1. V2W [Fd-3m]: hybrid DFT (HSE06) DOS within ~0.4 eV of EF 0.414 states/eV per atom
2. NiCo2Te4 [I41/amd], neutral Ni-on-Co antisite, 28-atom cell: DFT (r2SCAN) average outward relaxation of the first-neighbor shell around the defect 0.028 Å, displacement d_max of the most displaced host atom 0.036 Å
3. SrMg6Ag2 [P4/mmm], substitutional Y on the Sr site, 1 in 4: DFT (PBEsol) DOS within ~0.4 eV of EF 0.441 states/eV per atom
4. orthorhombic SrCuO2, substitutional S on the O site (3-fold site), 1 in 16: HISS DOS within ~0.4 eV of EF 0.093 states/eV per atom
5. PbO2 [Pnma]: LAK (remark: doubtful: the average over energy may be far from the value at the Fermi level itself, and can even change the other way) DOS within ~0.4 eV of EF 0.525 states/eV per atom
6. Ti4Ga2CN [P-3m1], substitutional vanadium on the Ti site (next to 3 C), 1 in 16: rMS-RPBEl (remark: doubtful: it includes the strain energy of another functional's geometry) substitutional energy 0.46 eV
7. Ga4Al2P3As3 [Pm], neutral Al-on-As antisite (site 1 of 3), 24-atom cell, from the pure elements: DFT (r2SCAN) defect formation enthalpy ΔHf 3.77 eV
8. Hf2ZrSe4Te2 [Cm]: rev-vdW-DF2 heat of formation -1.18 eV atom⁻¹
9. rock-salt ScN [Fm-3m], substitutional Mo on the Sc site, 1 in 16: DFT (PBEsol) substitutional energy 2.72 eV
10. BiSb2GaSe6, substitutional Cd on the Ga site in a sheet, 1 in 4: DFT (r2SCAN) (remark: doubtful) work function φ 5.68 eV
11. Ag6ZnSn2 [Immm]: PET-OMat-S (machine-learned potential) (remark: without LO-TO splitting) top zone-centre optical mode 158 cm⁻¹
12. fluorite-type PtAl2 [Fm-3m], Ag substituting for Pt, 1 in 8: vdW-DF3-opt1 DOS within ~0.4 eV of EF 0.380 states/eV per atom
13. SrBi2Al2O7 [R32], Si substituting for Al, 1 in 8: DFT (PBEsol) (remark: doubtful) total spin moment per cell 0.500 μ_B, maximum spin magnetic moment on a single atom 0.010 μ_B
14. TlCr5Se8 [P-1], substitutional vanadium on the Cr site (site 1 of 3), 1 in 10: DFT (PBEsol) calculated highest occupied to lowest unoccupied eigenvalue gap 0.000 eV
15. BaCaAs2 [P-6m2], (11-20)-oriented surface, 7.1 Å film: DFT (r2SCAN) (remark: doubtful: the cells may differ in a second way, such as a distortion that only some of them made, so their differences needn't come from the stated change) calculated bandgap 0.00 eV
16. YTiCu6 [Pmm2]: SevenNet-l3i5 (machine-learned potential) V/N 14.7 Å³ per atom